Computed values

compound; space group; theory; energy separation to the next valence band of the same spin [eV]
Mn3PaO6; #1; r2SCAN+U; 0.02